Calculated properties

Task: estimate the r²SCAN result for YIrAs (#109).
Answer: electronic density of states at the Fermi level N(E_F) 0.42 per eV per atom

Task: estimate the r²SCAN result for YSc3Ni2 (Pmc21).
Answer: electronic density of states at the Fermi level N(E_F) 0.89 per eV per atom

Task: estimate the r²SCAN result for Sr2RhCu3Ga4 (#115).
Answer: electronic density of states at the Fermi level N(E_F) 0.47 per eV per atom

Q: What does r²SCAN give for Sr3Ni2Ir7 (#166)?
A: The electronic density of states at the Fermi level N(E_F) is 0.82 per eV per atom.

Q: What does r²SCAN give for CaLaMgAg (#99)?
A: The electronic density of states at the Fermi level N(E_F) is 0.72 per eV per atom.

Task: estimate the r²SCAN result for NbCoRu (#194).
Answer: electronic density of states at the Fermi level N(E_F) 0.58 per eV per atom

Q: What does r²SCAN give for Au2AgAl (#123)?
A: The electronic density of states at the Fermi level N(E_F) is 0.25 per eV per atom.

Q: What does r²SCAN give for CaPt3Si (#107)?
A: The electronic density of states at the Fermi level N(E_F) is 0.21 per eV per atom.

Q: What does r²SCAN give for rutile rhodium dioxide?
A: The electronic density of states at the Fermi level N(E_F) is 0.44 per eV per atom.

Task: estimate the r²SCAN result for Zr4Pd3Pt (#6).
Answer: electronic density of states at the Fermi level N(E_F) 0.71 per eV per atom

Task: estimate the r²SCAN result for FeNi6Cu (P-6m2).
Answer: electronic density of states at the Fermi level N(E_F) 0.63 per eV per atom

Q: What does r²SCAN give for CuMg3O4 (#221)?
A: The electronic density of states at the Fermi level N(E_F) is 0.15 per eV per atom.

Q: What does r²SCAN give for Sr2AuIn7 (#115)?
A: The electronic density of states at the Fermi level N(E_F) is 0.25 per eV per atom.

Task: estimate the r²SCAN result for Mn2FeSn (#44).
Answer: electronic density of states at the Fermi level N(E_F) 0.49 per eV per atom

Q: What does r²SCAN give for HfCuAl (#38)?
A: The electronic density of states at the Fermi level N(E_F) is 0.55 per eV per atom.

Task: estimate the r2SCAN+rVV10 result for NiFe2Te2 (#72).
Answer: electronic density of states at the Fermi level N(E_F) 0.082 per eV per atom

Task: estimate the r²SCAN result for Y2Fe2Al2C (#12).
Answer: electronic density of states at the Fermi level N(E_F) 0.41 per eV per atom

Q: What does r²SCAN give for CuAu4Sn (Pmmm)?
A: The electronic density of states at the Fermi level N(E_F) is 0.28 per eV per atom.

Task: estimate the r²SCAN result for YFe5Ga7 (#44).
Answer: electronic density of states at the Fermi level N(E_F) 0.42 per eV per atom

Q: What does r²SCAN give for Ni2Rh3Cu (#15)?
A: The electronic density of states at the Fermi level N(E_F) is 1.15 per eV per atom.

Task: estimate the r²SCAN result for MgPd4Al3 (#123).
Answer: electronic density of states at the Fermi level N(E_F) 0.32 per eV per atom

Task: estimate the r2SCAN+rVV10 result for La4AsPSe2 (#10).
Answer: electronic density of states at the Fermi level N(E_F) 0.40 per eV per atom

Q: What does r²SCAN give for ScZr2Al (P4/mmm)?
A: The electronic density of states at the Fermi level N(E_F) is 1.01 per eV per atom.

Task: estimate the r²SCAN result for CrCo2Ru (P4/mmm).
Answer: electronic density of states at the Fermi level N(E_F) 0.70 per eV per atom